DFT results

rev-vdW-DF2//r²SCAN+rVV10 predicts that the reaction CoCp2 → C10H9Co* + H* (by C-H scission; CoCp2 = bis(cyclopentadienyl)cobalt) at a full inhibitor layer of aniline (bound by aniline → C6H6N* + ½ H2; 5.4 per nm²), less one molecule per cell, on bare copper(111) (1.48 nm² surface unit cell) (remark: not checked against measurements; a higher saddle may lie on the way; an unconfirmed saddle) has a transition-state energy (relative to the separated reactants) of 3.05 eV, an activation barrier (from the adsorbed state) of 3.81 eV and a shift of the transition-state energy by the inhibitor (inhibited less uninhibited surface, each at its best site) of 3.05 eV.

ωB97M-V//r²SCAN+rVV10 gives the reaction O-H* + Ru(dmbd)(CO)3 → O-Ru(CO)3(dmbd·H)* (Ru(dmbd)(CO)3 = tricarbonyl(2,3-dimethylbutadiene)ruthenium) at a full inhibitor layer of acetic acid (bound by AcOH + OH* → C2H3O2* + H2O; 0.7 per nm²) on methylated amorphous SiO2 with 2.8 × 10¹⁴ Si-CH3/cm² and 1.4 × 10¹⁴ OH/cm² (SiOCH model) (1.45 nm² surface unit cell) (remark: not checked against measurements; an unconfirmed saddle; one patch of a glass that a learned potential made; the slab may have a lower form) a transition-state energy (relative to the separated reactants) of 1.72 eV, an activation barrier (from the adsorbed state) of 2.39 eV and a shift of the transition-state energy by the inhibitor (inhibited less uninhibited surface, each at its best site) of 1.22 eV.

ωB97M-V//r²SCAN+rVV10 gives the reaction N-H* + Ru(EtCp)(NC4H4) → N-Ru(EtCp)* + pyrrole (Ru(EtCp)(NC4H4) = (ethylcyclopentadienyl)(pyrrolyl)ruthenium) at a full inhibitor layer of acetylacetone (enol) (bound by Hacac + NH2* → C5H7O2* + NH3; 3.4 per nm²) on a-Si3N4 surface bearing 4.3 NH2 groups and 4.3 NH groups per nm² (1.16 nm² surface unit cell) (remark: not checked against measurements; from a constrained structure, not a true saddle; its edge-sharing tetrahedra may be unusually reactive; one patch of a glass that a learned potential made; the slab has a lower form) a transition-state energy (relative to the separated reactants) of 5.27 eV, an activation barrier (from the adsorbed state) of 6.10 eV and a shift of the transition-state energy by the inhibitor (inhibited less uninhibited surface, each at its best site) of 4.78 eV.

r²SCAN+rVV10 predicts that the reaction [C4H10O3P]* + Ru(tmm)(CO)3 → [C4H10O3P]Ru(tmm)(CO)2* + CO (Ru(tmm)(CO)3 = tricarbonyl(trimethylenemethane)ruthenium) at a full inhibitor layer of butylphosphonic acid (bound by BuPO3H2 → PC4H10O3* + ½ H2; 5.9 per nm²), less one molecule per cell, on bare molybdenum(110) (1.54 nm² surface unit cell) (remark: not checked against measurements; from a constrained structure, not a true saddle; the reference layer relaxed to a lower form) has a transition-state energy (relative to the separated reactants) of 4.91 eV and an activation barrier (from the adsorbed state) of 5.30 eV.

rev-vdW-DF2//r²SCAN+rVV10 predicts that the reaction Ru(EtCp)(dmpd) → C14H19Ru* + H* (by C-H scission; Ru(EtCp)(dmpd) = (2,4-dimethylpentadienyl)(ethylcyclopentadienyl)ruthenium) at a full inhibitor layer of butylphosphonic acid (bound by BuPO3H2 → PC4H10O3* + ½ H2; 5.7 per nm²), less one molecule per cell, on bare ruthenium(0001) (1.57 nm² surface unit cell) (remark: not checked against measurements; a higher saddle may lie on the way; an unconfirmed saddle; the reference layer relaxed to a lower form) has a transition-state energy (relative to the separated reactants) of 2.86 eV, an activation barrier (from the adsorbed state) of 3.37 eV and a shift of the transition-state energy by the inhibitor (inhibited less uninhibited surface, each at its best site) of 4.03 eV.

rev-vdW-DF2 on r²SCAN+rVV10 geometries predicts that the reaction Si-Si + H2O → Si-OH + H-Si of one molecule with one Si-Si bond in a-Si:H (10% H, H12Si108 cell) (attack on Si bonded to 4 Si at one representative 2.34 Å bond, displacing Si bonded to 4 Si at 106°, 106° and 109° to the breaking bond) (remark: barely checked against measurements; a learned potential made the glass; other bonds change too; some cells of the glass have a lower form; probably about 0.2 eV too low, to judge by coupled cluster on molecules; the highest of 2 saddles; a higher saddle may lie on the way) has a transition-state energy (relative to the free gas and the empty glass) of 1.85 eV.

r²SCAN+rVV10 gives the reaction MoCl5 → MoCl4* + Cl* at a full inhibitor layer of ethanol (bound by EtOH → C2H5O* + ½ H2; 6.7 per nm²), less one molecule per cell, on bare TiN(100) surface (1.78 nm² surface unit cell) (remark: not checked against measurements; from a constrained structure, not a true saddle) a transition-state energy (relative to the separated reactants) of -2.11 eV, an activation barrier (from the adsorbed state) of 0.99 eV and a shift of the transition-state energy by the inhibitor (inhibited less uninhibited surface, each at its best site) of 3.52 eV.

ωB97M-V//r²SCAN+rVV10 predicts that the reaction O-[C5H13O2Si]* + Ru(EtCp)2 → O-Ru(EtCp)* + [C5H13O2Si]EtCp (Ru(EtCp)2 = bis(ethylcyclopentadienyl)ruthenium) at a full inhibitor layer of trimethoxy(propyl)silane (bound by Si(nPr)(OMe)3 + H* → SiC5H13O2* + CH4O; 1.6 per nm²), less one molecule per cell, on amorphous Ta2O5 film surface with an areal OH density of 4.7/nm² (1.27 nm² surface unit cell) (remark: not checked against measurements; from a constrained structure, not a true saddle; one patch of a glass that a learned potential made; the slab has a lower form) has a transition-state energy (relative to the separated reactants) of 4.53 eV and an activation barrier (from the adsorbed state) of 5.74 eV.

rev-vdW-DF2//r²SCAN+rVV10 predicts that the reaction [C2H5O]* + HfCl4 → Cl* + [C2H5O]HfCl3 at a full inhibitor layer of ethanol (bound by EtOH + OH* → C2H5O* + H2O; 5.9 per nm²), less one molecule per cell, on amorphous HfO2 with 6.7 OH per nm² (1.19 nm² cell) (remark: not checked against measurements; from a constrained structure, not a true saddle; one patch of a glass that a learned potential made; the top may be a constrained point on the way into the layer) has a transition-state energy (relative to the separated reactants) of -0.33 eV.

r²SCAN+rVV10 gives the reaction SiH3(g) + Cl* → SiH3Cl(g) (abstraction by a radical) at a surface Si atom that is rebonded to a step on chlorine-covered silicon (001)-2×1 surface containing rebonded SB steps (surface cell area 4.73 nm²) (remark: this method missed its lab check on barriers; a barrierless path may exist) a transition-state energy (relative to the separated reactants) of -0.57 eV, a reverse barrier (from the adsorbed products) of 0.29 eV and an overall barrier (largest rise from any state to a later one, desorption included) of 0.37 eV.

ωB97M-V//r²SCAN+rVV10 predicts that the reaction O-H* + Ru(EtCp)2 → O-Ru(EtCp)* + EtCpH (Ru(EtCp)2 = bis(ethylcyclopentadienyl)ruthenium) at a full inhibitor layer of bis(dimethylamino)dimethylsilane (bound by SiMe2(NMe2)2 + H* → SiC4H12N* + C2H7N; 2.3 per nm²) on hydroxylated m-ZrO2(-111) with 4.5 × 10¹⁴ bridging OH/cm² (1.33 nm² surface unit cell) (remark: not checked against measurements; from a constrained structure, not a true saddle; the reference layer relaxed to a lower form) has a transition-state energy (relative to the separated reactants) of 6.29 eV, an activation barrier (from the adsorbed state) of 6.96 eV and a shift of the transition-state energy by the inhibitor (inhibited less uninhibited surface, each at its best site) of 5.28 eV.

rev-vdW-DF2//r²SCAN+rVV10 gives the reaction HfCp(NMe2)3 → C11H22HfN3* + H* (by C-H scission; HfCp(NMe2)3 = (cyclopentadienyl)tris(dimethylamido)hafnium) at a full inhibitor layer of 2,2,6,6-tetramethyl-3,5-heptanedione (enol) (bound by Hthd → C11H19O2* + ½ H2; 1.3 per nm²) on bare W(110) (1.48 nm² cell) (remark: not checked against measurements) a transition-state energy (relative to the separated reactants) of 0.48 eV, an activation barrier (from the adsorbed state) of 1.08 eV and a shift of the transition-state energy by the inhibitor (inhibited less uninhibited surface, each at its best site) of 3.15 eV.

HSE06-D3(BJ)//r²SCAN+rVV10 predicts that the reaction MoCl5 → MoCl4* + Cl* at a full inhibitor layer of butylsilane (bound by SiH3(nBu) + H* → SiC4H11* + H2; 2.7 per nm²) on amorphous Al2O3 film surface with an areal OH density of 7.2/nm² (1.11 nm² surface unit cell) (remark: not checked against measurements; an unconfirmed saddle; one patch of a glass that a learned potential made; the slab has a lower form) has a transition-state energy (relative to the separated reactants) of -0.25 eV, an activation barrier (from the adsorbed state) of 1.02 eV and a shift of the transition-state energy by the inhibitor (inhibited less uninhibited surface, each at its best site) of 1.71 eV.

ωB97M-V//r²SCAN+rVV10 with a CCSD(T) cluster correction gives the reaction Cl* + Ge2H6 → H* + GeH2(GeH3)Cl on Cl-covered Si0.5Ge0.5(100)-(2×1) in which both atoms of every dimer carry one Cl each (1.22 nm² surface unit cell) (remark: r2SCAN+rVV10 missed its lab check on barriers; a lower path may exist; one random arrangement of the alloy) a transition-state energy (relative to the separated reactants) of 1.26 eV.

HSE06-D3(BJ)//r²SCAN+rVV10 gives the reaction N-H* + MoOCl4 → N-MoOCl3* + HCl on AlN(0001) surface terminated by NH2 on three quarters of the top Al and by NH3 on the remaining quarter (1.00 nm² surface unit cell) (remark: r2SCAN+rVV10 missed its lab check on barriers; other bonds change too; the polar slab has an unscreened field) a transition-state energy (relative to the separated reactants) of -0.05 eV.